Computed values

Calculations on tetragonal P42/nmc Hf$_{0.5}$Zr$_{0.5}$O$_2$ with Mg substituting 6.25% of the cation sites and charge-compensating vacancies on 3.12% of the O sites (unstressed, disorder represented by a single Hf$_{15}$Zr$_{15}$Mg$_2$O$_{62}$ quasirandom cell) with DFT (r2SCAN) (remark: not checked against measurements) yield a pseudocubic lattice parameter, shortest axis of 5.089 Å, an intermediate axis length of the pseudocubic unit cell of 5.089 Å and a longest pseudocubic axis of 5.169 Å.

Calculations on the reaction MoO2Cl2 → MoO2Cl* + Cl* at a full inhibitor layer of acetylacetone (enol) (bound by Hacac + OH* → C5H7O2* + H2O; 3.3 per nm²), less one molecule per cell, on amorphous HfO2 with 6.7 OH per nm² (1.19 nm² cell, gas at 10 Pa) with transition-state theory on r²SCAN+rVV10 (remark: not checked against measurements; from a constrained structure, not a true saddle; one patch of a glass that a learned potential made; the product can fall back, so it assumes a further step that takes 1 s; the top may be a constrained point on the way into the layer; with estimated vibrations) yield a log10(r$_{net}$ / s⁻¹) per site at 250 °C, competing reactions neglected of -2.2, a log10(r$_{net}$ / s⁻¹) per site at 400 °C, competing reactions neglected of -4.2 and a log10(r$_{net}$ / s⁻¹) per site at 550 °C, competing reactions neglected of -5.9.

Calculations on *AlClF$_2$ → *AlF$_2$ + *Cl on Al$_3$Ti(110) (Al-terminated) with RPBE//rev-vdW-DF2 (remark: this method puts whole depositions too far uphill) yield an energy of reaction with all species adsorbed separately of 0.35 eV.

Calculations on a Zn atom (neighbours O at 1.92, 1.95, 1.98 and 2.04 Å; nearest metal Zn at 2.75 Å; 2.43 Å from the defect) at interstitial H (charge +1; as a hydroxyl; nearest metals Zn at 2.4 Å, Zn at 2.4 Å, Zn at 2.6 Å, Zn at 2.7 Å and Zn at 2.7 Å) in amorphous In-Zn-O with In:Zn = 1:5 with HSE06 ΔSCF on r²SCAN geometries (remark: not checked against measurements; a learned potential made the glass; without the cell's charged background, about 0.2 eV higher per unit of positive charge) yield a ΔBE(Zn 2p) relative to the Zn mean in the defect-free film of 0.22 eV.